First-principles data

| Crystal | System | Functional | Formation energy of a neutral Mg vacancy including the random phase approximation correction [eV] |
|---|---|---|---|
| cubic MgO₂ | neutral point defect V_{Mg} | r²SCAN with the RPA's correction | 9.17 |